Within DFT (r2SCAN), a (100)-oriented In3Se2 surface (Fdd2) (6.1 Å slab) (remark: doubtful: it includes the strain energy of another functional's geometry) is found to have a surface formation energy of 0.21 J m⁻².